Simulation summary

Within r2SCAN meta-GGA, Li on Ga's site in β-Ga2O3 (C2/m) (charge -2, on the Ga site with 6 O at 1.94 to 2.07 Å, atom: O with 2 Ga at 1.79 to 1.87 Å and 1 Li at 2.03 Å, 2.0 Å from the defect) is found to have a Bader charge of O (ground state) of -1.31 e and a change in the Bader charge of O (from the perfect crystal) of -0.01 e.

An O atom (neighbours Zn at 1.90 Å (which has 4 O), Zn at 1.96 Å (4 O), Zn at 1.98 Å (5 O), Zn at 2.03 Å (4 O)) in a-InGaZnO (In:Ga:Zn = 5:1:6) (pristine structure from quench run 2, 1 eV line broadening, absolute energy scale set by the measured peak of ZnO) was studied in r²SCAN with a full core hole (remark: not checked against measurements; a learned potential made the glass), where its peak cross-section of the O K-edge absorption (1st of 2 peaks) equals 1.14 Mb and its peak cross-section of the O K-edge absorption (2nd of 2 peaks) equals 0.57 Mb.

initially bare Mo(110), after adsorbing 21.5 H per nm² (0.84 nm² cell) was studied in r²SCAN+rVV10, where its number of broken back bonds in the cell equals 0.0.

Within r2SCAN meta-GGA, Mo on Hf's site in monoclinic HfO2 (P21/c) (net spin 1 μB at charge +1 and 2 μB at charge 0) (remark: the host also self-traps holes; such barriers missed their lab check, and real ones can be far lower) is found to have a Marcus capture barrier (hole capture at charge 0) of 0.33 eV.

Within HISS, interstitial O in amorphous In-Ga-Zn oxide (In:Ga:Zn = 2:3:1) (at a site where it rests at charge 0 as a peroxide ion, with O bonded to Ga at 2.11 Å, In at 2.20 Å, In at 2.54 Å, and O bonded to Ga at 2.16 Å, In at 2.17 Å, In at 2.48 Å) (remark: a learned potential made the glass; not checked against measurements, and a related check on crystals missed; a single hole may be bound too weakly; one site in one model; includes a lasting rearrangement of the glass; a lower form of another sort isn't counted) is found to have a transition level below conduction band (0/-1) of 1.42 eV, a transition level below conduction band (-1/-2) of 2.21 eV, a transition level above valence band (0/-1) of 2.36 eV and a transition level above valence band (-1/-2) of 1.57 eV.

cubic C (Fd$\bar{3}$m) (compressive loading in the [110] direction, uniaxial stress state) was studied in RPBE (remark: not checked against measurements), where its ideal compressive strength (first peak of the true stress) equals 435.6 GPa and its engineering compressive strain at the peak stress equals 22 %.

CH$_3$C(CH$_3$)NCHC on Si-terminated NiSi$_2$(111) was studied in optB88-vdW//rev-vdW-DF2 (remark: the same calculation in rev-vdW-DF2 missed its lab check), where its formation energy (against CH4(g), NH3(g) and H2(g)) equals 5.65 eV.

a free-standing brookite TiO$_2$ nanosheet with (001) faces and 6 cation layers (top and bottom surfaces each with 5 HF added per 50 Å², Miller indices of the 9.2 × 5.4 × 5.1 Å cell) was studied in r²SCAN+rVV10 (remark: not checked against measurements; some molecules are loosely bound and turn easily; sensitive to the arrangement of H; the k-mesh can miss a band edge), where its ionisation energy (mean of both faces) equals 7.71 eV, its electron affinity (mean of both faces) equals 4.96 eV and its calculated band gap (counting any surface states) equals 2.8 eV.